When hexagonal Ag2 As1 Ba2 P1 [P-6m2, no. 187] (T = 300 K) is calculated with r2SCAN+rVV10, the 50% thermal conductivity accumulation frequency is 50 1/cm and the 90% thermal conductivity accumulation frequency is 94 1/cm. When monoclinic H2 K1 O3 P1 S1 [Cm, no. 8] is calculated with DFT (r2SCAN), the elastic constant C46 is -1.9 GPa. When orthorhombic C4H4CdN10 [Pbcn, no. 60] is calculated with r2SCAN+rVV10, the average on-site force constant of Cd is 116 N/m, the average on-site force constant of C is 848 N/m, the average on-site force constant of N is 637 N/m and the average on-site force constant of H is 262 N/m. When electrons in YVO4 [I41/amd] is calculated with r2SCAN+SOC, the peak relaxation-time-normalized power factor at room temperature is 4.5 ×10¹⁰ W/(m K² s), the peak relaxation-time-normalized power factor at 600 K is 12 ×10¹⁰ W/(m K² s) and the peak relaxation-time-normalized power factor at 900 K is 20 ×10¹⁰ W/(m K² s). We ran r2SCAN+SOC on electrons in Ca2HfZrN4 [P2/m] (remark: The undoped crystal's own electrons and holes change the coefficient by 10 μV/K or more up to 10¹⁸ per cm³ at 900 K, and the second set's often at heavier doping and lower temperature too. Those values hang on the gap, and on giving electrons and holes the same relaxation time. r2SCAN usually makes a gap too narrow. HSE06 gives these bands a gap of 1.37 eV) and found that its 600 K Seebeck coefficient when doped to 1e+18 carriers per cubic centimeter is -563 μV/K, its 600 K Seebeck coefficient when doped to 1e+19 carriers per cubic centimeter is -366 μV/K, its 600 K Seebeck coefficient when doped to 1e+20 carriers per cubic centimeter is -181 μV/K and its 600 K Seebeck coefficient when doped to 1e+21 carriers per cubic centimeter is -55 μV/K. We ran DFT (r2SCAN) on tetragonal Mg2 S1 Se1 [I-42d, no. 122] and found that its frequency ω of the strongest infrared-active mode is 310 1/cm, its maximum IR mode intensity is 373 km/mol, its total intensity of the IR-active modes is 1348 km/mol and its highest longitudinal-optic (LO) polar mode frequency is 399 1/cm. We ran HSE06+SOC on monoclinic As4 Ni2 Pd2 Ti2 Zr1 [Pm, no. 6] and found that its undoped electrical conductivity over relaxation time along the third principal axis at room temperature is 8.2 ×10¹⁸ per Ω m s, its undoped electrical conductivity over relaxation time along the third principal axis at 600 K is 9.4 ×10¹⁸ per Ω m s and its undoped electrical conductivity over relaxation time along the third principal axis at 900 K is 11 ×10¹⁸ per Ω m s. When holes in In2(C2O4)(SeO3)2·4H2O [P-1] is calculated with r2SCAN+SOC, the 300 K Seebeck coefficient when doped to 1e+18 carriers per cubic centimeter is 652 μV/K, the 300 K Seebeck coefficient when doped to 1e+19 carriers per cubic centimeter is 454 μV/K, the 300 K Seebeck coefficient when doped to 1e+20 carriers per cubic centimeter is 258 μV/K and the 300 K Seebeck coefficient when doped to 1e+21 carriers per cubic centimeter is 82 μV/K. We ran DFT (r2SCAN) on orthorhombic Bi1 Ca2 O6 V1 [Cmc2_1, no. 36] and found that its E_f is -2.7 eV/atom. We ran HSE06+SOC on holes in Ca2(BO3)Cl [P21/c] (remark: The holes are so heavy that they may hop rather than move in bands, which the calculation assumes) and found that its 900 K Seebeck coefficient when doped to 1e+18 carriers per cubic centimeter is 802 μV/K, its 900 K Seebeck coefficient when doped to 1e+19 carriers per cubic centimeter is 603 μV/K, its 900 K Seebeck coefficient when doped to 1e+20 carriers per cubic centimeter is 405 μV/K and its 900 K Seebeck coefficient when doped to 1e+21 carriers per cubic centimeter is 204 μV/K. We ran DFT (r2SCAN) on Sr2InAlS5 [Cmc21] and found that its elastic constant C44 is 25.2 GPa, its elastic constant C55 is 36.4 GPa and its elastic constant C66 is 32.5 GPa. In the lab, SrNb2O6 (monoclinic, P21/c) shows a density of 5.11 g/cm³ (298 K). When monoclinic SrNb2O6 (strontium metaniobate) [C2/m, no. 12] is calculated with DFT (r2SCAN), the E above hull is 23 meV per atom, the cohesive energy is 6.63 eV/atom and the density is 4.63 g/cc. When tetragonal Au1 Ge1 In2 Sr1 [I4mm, no. 107] is calculated with PBEsol+SOC, the Tc with μ* = 0.10 is 0.00 K and the Tc with μ* = 0.16 is 0.00 K. When defect chalcopyrite magnesium gallium selenide is calculated with r2SCAN+rVV10, the E_f is -0.9 eV/atom. We ran DFT (r2SCAN) on monoclinic SrSO4 (strontium sulphate) [P2_1/c, no. 14] and found that its rms vibrational amplitude of strontium along a single axis at T = 0 K is 0.041 Å, its rms vibrational amplitude of sulfur along a single axis at T = 0 K is 0.042 Å and its rms vibrational amplitude of oxygen along a single axis at T = 0 K is 0.063 Å. When rhombohedral Mg2 Ni3 P1 [R-3m, no. 166] is calculated with DFT (r2SCAN), the λ is 0.34, the relative contribution of the three lowest phonon branches to λ is 22 %, the superconducting Tc is 0.00 K, the superconducting Tc from anisotropic theory is 0.34 K, the electronic heat capacity coefficient renormalised by electron-phonon coupling is 9.8 mJ/(K² mol of formula units) and the N_↑(EF) + N_↓(EF) is 0.52 per eV per atom.